crystal, space group, system, functional, result, observed
tetragonal O4 P2 S1 V1, "P4/n, no. 85", -, r²SCAN+U, magnetization M 0.00 μB/atom, -
hexagonal Al1 Cu1 S2, "P6_3mc, no. 186", -, r2SCAN meta-GGA, calculated band gap Eg 1.20 eV, "Al1 Cu1 S2 (chalcopyrite, I-42d): band gap 3.5 eV (298 K)"
rhombohedral Fe5 Hf2 Zr1, "R-3m, no. 166", -, r2SCAN meta-GGA, heat of formation -0.18 eV/atom, -
tetragonal Br5 Cs2 Pd1, "I4/mmm, no. 139", -, HSE06 with spin-orbit coupling, HSE06 direct–fundamental gap difference including SOC 0.03 eV; HSE06 band gap reduction due to spin-orbit coupling 0.01 eV, -
Ca2Cl3F, P42/mcm, -, r2SCAN meta-GGA, r2SCAN electronic dielectric constant 2.85, -
monoclinic ordered Hf0.7Ti0.3O2, "P2/c, no. 13", -, HSE06 hybrid DFT, volume 11.5 Å3/atom, -
tetragonal B2 Ce1 Co2 N1, "I4/mmm, no. 139", -, r2SCAN meta-GGA, magnetization M 0.11 μB/atom, -
tetragonal Ge1 V1 Zr1, "I4/mmm, no. 139", -, r2SCAN meta-GGA, calculated density 6.94 g/cc; ΔE vs. competing phases -87 meV atom⁻¹; cohesive energy (E_coh) 5.50 eV/atom; Fermi-level density of states 0.34 per eV per atom, -
Ca2Zn3Al, R-3m, -, GGA-PBE, magnetization M 0.00 μB/atom, -
orthorhombic H4 Li2 Mg1, "Pbam, no. 55", -, r2SCAN meta-GGA, volume 9.4 Å3/atom, -
monoclinic Li3 Mo5 N8, "P2/m, no. 10", ISPIN = 1, r2SCAN meta-GGA, volume 9.4 Å3/atom, -
tetragonal Al2 S2 Te1, "I4_1md, no. 109", -, r²SCAN+rVV10, calculated density 3.24 g/cc; ΔE vs. competing phases -8 meV atom⁻¹; cohesive energy (E_coh) 4.25 eV/atom, -
cubic Fe1 P1 S1, "P2_13, no. 198", -, GGA-PBE, heat of formation -0.38 eV/atom, -
triclinic Mo1 Na1 O2, "P-1, no. 2", -, r2SCAN meta-GGA, r2SCAN electronic dielectric constant 8.00, -
Ba(OH)F·H2O, Pm, -, r²SCAN+rVV10, magnetization M 0.00 μB/atom, -
CsNbCl6, R-3, -, GGA-PBE, volume 33.7 Å3/atom, -